Calculated properties

When O3SrTi (P6_3/mmc, hexagonal) is calculated with r2SCAN meta-GGA, the minimum Ti–O interatomic distance is 1.90 angstrom and the minimum Sr–O interatomic distance is 2.64 angstrom.
We ran r2SCAN+U+rVV10 on Ag2Cl8CuPu (P-1, triclinic) and found that its minimum Cu–Cl interatomic distance is 2.31 angstrom, its minimum Ag–Cl interatomic distance is 2.59 angstrom and its minimum Pu–Cl interatomic distance is 2.59 angstrom.
We ran r2SCAN meta-GGA on CMo2Si2Y (P4/mmm, tetragonal) and found that its minimum Mo–C interatomic distance is 2.10 angstrom, its nearest-neighbour spacing d(Si–Si) is 2.34 angstrom and its minimum Y–C interatomic distance is 2.65 angstrom.
When C7H9N (C2/c) is calculated with r2SCAN+rVV10, the minimum C–H interatomic distance is 1.09 angstrom, the minimum C–N interatomic distance is 1.33 angstrom and the nearest-neighbour spacing d(C–C) is 1.39 angstrom.
When Ti2MoNi (Fm-3m) is calculated with r2SCAN meta-GGA, the minimum Ti–Mo interatomic distance is 2.65 angstrom and the minimum Ti–Ni interatomic distance is 2.65 angstrom.
When CaMn4S8 (R-3m, rhombohedral) is calculated with r2SCAN meta-GGA, the minimum Mn–S interatomic distance is 2.39 angstrom and the minimum Ca–S interatomic distance is 2.65 angstrom.
We ran r2SCAN+U on Ac2NaO6W (R-3, rhombohedral) and found that its minimum W–O interatomic distance is 1.98 angstrom, its minimum Na–O interatomic distance is 2.28 angstrom and its minimum Ac–O interatomic distance is 2.48 angstrom.
We ran r2SCAN+rVV10 on ordered SnTe0.5S0.5 (Pmc2_1, orthorhombic) and found that its minimum Sn–S interatomic distance is 2.59 angstrom and its minimum Sn–Te interatomic distance is 2.94 angstrom.